Simulation summary

At the DFT (PBEsol) level, the band of the antisymmetric deformation of CH3 bonded to Si (2 modes per cell) at the reacting site after the step SiHMe3 → SiMe3* + H* on bare Mo(110) (1.1 nm² cell) (remark: not checked against measurements; the product may have lower forms) shows an infrared intensity (per cell, field normal to the surface) of 0.6 km/mol. According to r2SCAN+rVV10, Sr+Zr co-substituted AlN in the zinc blende structure (cation site fractions: Sr 8.33%, Zr 8.33%) (σ = 0, single SQS configuration, Al40Sr4Zr4N48) (remark: not checked against measurements) has a lattice constant a of 4.505 Å. At the HSE06 ΔSCF on r2SCAN+rVV10 geometries level, a Hf atom (in C4H12HfN2; bonded to 2 N, and to 3 O of the surface) of the adsorbed product of the step O-H* + O-Hf(NMe2)3* → (O)2Hf(NMe2)2* + HNMe2 (earlier: Hf(NMe2)4 binds at O-H and loses NMe2 as HNMe2) on a-InGaZnO4 functionalized with OH at 6.9 groups/nm² (adsorbate coverage of 0.86 per nm²) (remark: not checked against measurements; one small patch, and a learned potential made the glass; the surface is metastable, as it has a lower form; the product may have lower forms; less sure for a transition metal in a compound) shows a core-level Hf 4f7/2 binding-energy shift (relative to Hf bonded to 4 N in gaseous Hf(NMe2)4) of -0.08 eV. According to r2SCAN ΔSCF on r2SCAN+rVV10 geometries, a surface O atom (bonded to 2 H and Zr; donating an H bond to I; 1.0 Å above the adsorbate-free surface's top heavy atom) beside reacted HI (split into I (on Zr) and H (on O)) on (-111)-oriented monoclinic ZrO2 after surface hydroxylation (4.5 × 10¹⁴ OH/cm² in bridging sites) (adsorbate coverage of 0.75 per nm²) (remark: its lab check passed, but had no case like this; other products may be lower) has a core-level O 1s binding energy (from the vacuum level of the adsorbate-free surface, calibrated to one measured line) of 538.30 eV, a core-level O 1s binding-energy shift (relative to the substrate's own line) of 3.64 eV, an initial-state part of the O 1s shift (relative to the substrate's own line) of 1.78 eV and a final-state (screening) part of the O 1s shift (relative to the substrate's own line) of 1.86 eV. According to r2SCAN+rVV10, a surface O atom (bonded to Ti, and to Mg of the adsorbate; 0.3 Å below the adsorbate-free surface's top heavy atom) beside the adsorbed product of the step O-H* + MgCp2 → O-Mg(C5H5)* + CpH on hydroxyl-covered anatase TiO2(001) with a terminal OH density of 4.7 × 10¹⁴ cm⁻² (adsorbate coverage of 0.78 per nm²) (remark: the real surface's full reconstruction is left out; the product may have lower forms) has a bond length O-Ti of 1.68 Å and a bond length O-Mg (to the adsorbate) of 1.96 Å. At the HSE06 on r2SCAN geometries level, an O atom (bonded to 3 Ga; 2.22 Å from the defect) at an O vacancy (charge 0; the missing O was bonded to 2 Ga and 1 Zn; nearest metals Ga at 1.4 Å, Zn at 1.9 Å, Ga at 2.0 Å, Ga at 3.3 Å and Ga at 3.4 Å) in amorphous Ga-Zn oxide (Ga:Zn = 1:1) (remark: such values missed their lab check; a learned potential made the glass) shows a quadrupole coupling C_Q of ¹⁷O of 6.41 MHz. According to RPBE on r2SCAN geometries, Ca on Si's site in ZrSi2 (Cmcm) (the lowest of the inequivalent sites) (remark: not checked against measurements) has a solution energy (against bulk Ca and bulk Si) of 2.19 eV. According to RPBE on rescaled r2SCAN geometries, a freestanding (111) thin film (t = 3.04 nm) of cubic zirconium mononitride (ZrN) (Fm-3m, #225) (23-atomic-layer slab with two Zr-terminated surfaces) (remark: functionals differ widely on its moments; another spin state competes) has a density of states at the Fermi level of 0.405 states/(eV atom). According to HSE06 on r2SCAN geometries, a Zn atom (bonded to 4 O; 2.37 Å from the defect) (the lower in coupling of 2 such) at interstitial H (charge -1; as H on metal; nearest metals Zn at 1.6 Å, Zn at 2.4 Å, Zn at 2.4 Å, Zn at 2.7 Å and Zn at 3.2 Å) in amorphous In-Zn oxide (In:Zn = 1:3) (remark: such values missed their lab check; a learned potential made the glass; usually not the lowest form at this charge; includes a lasting rearrangement of the glass) has a quadrupole coupling C_Q of ⁶⁷Zn of -19.1 MHz. According to r2SCAN meta-GGA, Ag at the (21-31) twin boundary in hcp Ru (1.07 solute atoms per nm²) (remark: this method missed its lab check) has a segregation energy from its most stable site in bulk Ru (negative if bound) (most stable site) of -0.95 eV. According to PBEsol at r2SCAN's lattice, a pair made of interstitial hydrogen and interstitial hydrogen in tetragonal zirconium orthosilicate (ZrSiO4) (I4_1/amd, #141) (charge 0, C2 symmetry, local vibrational mode: the 2nd highest of 2, mainly a rattling of the whole H2 molecule) has a harmonic wavenumber of 1149 cm-1. According to RPBE on r2SCAN geometries, a substitutional palladium impurity at the tantalum site in hexagonal tantalum disilicide (TaSi2) (P6_222, #180) (Δμi ≤ 0 and vacancy E_f ≥ 0 as the only bounds on the rich limits, no limits from other compounds) (remark: not checked against measurements) has a solution energy (Ta-rich, Pd from bulk Pd) of 1.83 eV and a solution energy (Si-rich, Pd from bulk Pd) of 0.50 eV. At the TASK level, indium substituting for aluminum near the interface of amorphous Al2O3 on amorphous InGa3Zn2O8 (d = 0.0 Å from interface 2 into a-InGa3Zn2O8, local coordination 4 × O) (remark: one site in one model; one charge is only metastable; the glass itself may hold the carrier; involves a charge at which the stack's own anions bond to each other; not converged with the cell's size; the same calculation in HSE06 missed its lab check) shows a transition level above valence band of amorphous InGa3Zn2O8 (+2/+1) of -0.25 eV and a transition level above valence band of amorphous InGa3Zn2O8 (+2/0) of -0.04 eV. According to r2SCAN ΔSCF on r2SCAN+rVV10 geometries, a C atom (in C8H10O2Ru; bonded to 3 H and C; one of 2 alike) of the adsorbed product of the step Ru(dmbd)(CO)3 → Ru(dmbd)(CO)2* + CO* (dmbd = 2,3-dimethylbutadiene) on Pt(111), with a quarter layer of O in fcc hollows (2×2) (coverage 0.94 per nm²) (remark: its lab check passed, but had no case like this; the program warned about the relaxation's electronic state; the product may have lower forms) has a core-level C 1s binding energy (from the Fermi level, calibrated to one measured line) of 284.44 eV. According to HSE06 hybrid DFT, a pair made of a substitutional boron impurity at the gallium site and a substitutional arsenic impurity at the nitrogen site in wurtzite gallium(III) nitride (P6_3mc, #186) (spin magnetic moments of 0 and 1 μB in charge states +2 and +1, respectively) (remark: one vibration describes it poorly; such values missed their lab check) has a Huang Rhys factor (charge +2, from the geometry of charge +1) of 20, an effective phonon energy (charge +2, along the +2/+1 configuration coordinate) of 33 meV, a Huang Rhys factor (charge +1, from the geometry of charge +2) of 47, an effective phonon energy (charge +1, along the +2/+1 configuration coordinate) of 40 meV and an emission width at 0 K (electron capture at charge +2) of 0.46 eV. According to HSE06 on r2SCAN geometries, cubic SrTiO3 (Pm-3m) with Cl on 4.17% of the O sites (2.1×10²¹ cm⁻³) (periodic array of neutral dopants, at the undoped r2SCAN lattice, no spin-orbit coupling) (remark: not checked against measurements; forms that distort the whole host were lower) has a band velocity relative to the undoped band's (corrected for the array's band folding, at the Fermi surface) of 1.04, a spectral weight kept by the unfolded band (at the Fermi surface) of 92 %, a share of the band on Cl (at the Fermi surface) of 0.9 % and a share of the band on the replaced atom before doping (at the Fermi surface) of 0.1 %.